First-principles data

dissociation of adsorbed CCN into C2* and N* on Al-terminated Al3Ta(110) by harmonic transition-state theory on r²SCAN+rVV10//rev-vdW-DF2 (remark: the same calculation in rev-vdW-DF2 missed its lab check on barriers) -> log10 of the forward rate constant in s⁻¹ (200 °C) -2.1, log10 of the forward rate constant in s⁻¹ (300 °C) 0.5, log10 of the forward rate constant in s⁻¹ (400 °C) 2.3, log10 of the backward rate constant in s⁻¹ (300 °C, per site at unit coverages) 4.0
Mo(OH)Cl2* decomposition to Mo(OH)Cl* + Cl* over Mo/N-terminated β-Mo2N(001) by harmonic transition-state theory on optB88-vdW//rev-vdW-DF2 (remark: the same calculation in rev-vdW-DF2 missed its lab check on barriers) -> log10 of the forward rate constant in s⁻¹ (200 °C) 12.3, log10 of the forward rate constant in s⁻¹ (300 °C) 12.4, log10 of the forward rate constant in s⁻¹ (400 °C) 12.4, log10 of the backward rate constant in s⁻¹ (300 °C, per site at unit coverages) 10.2
reaction Co(EtCp)2* + H* → Co(EtCp)* + EtCpH* on Al/Co-terminated CoAl(110), EtCpH: 1-ethylcyclopentadiene by harmonic transition-state theory on RPBE//rev-vdW-DF2 (remark: DFT didn't follow the whole path) -> log10 of the forward rate constant in s⁻¹ (200 °C, per site at unit coverages) 0.6, log10 of the forward rate constant in s⁻¹ (300 °C, per site at unit coverages) 2.8, log10 of the forward rate constant in s⁻¹ (400 °C, per site at unit coverages) 4.4, log10 of the backward rate constant in s⁻¹ (300 °C, per site at unit coverages) -3.2
Al(CH3)* dissociation into Al* and CH3* on Co(0001) by harmonic transition-state theory on optB88-vdW//rev-vdW-DF2 (remark: the same calculation in rev-vdW-DF2 missed its lab check on barriers) -> log10 of the forward rate constant in s⁻¹ (200 °C) -1.3, log10 of the forward rate constant in s⁻¹ (300 °C) 0.9, log10 of the forward rate constant in s⁻¹ (400 °C) 2.5, log10 of the backward rate constant in s⁻¹ (300 °C, per site at unit coverages) 7.4